Simulation summary

We ran r²SCAN with spin-orbit coupling on Bi2Sb2C3H6Te5Cl2 (P1) and found that its E$_{g}$ (r2SCAN+SOC) is 0.33 eV.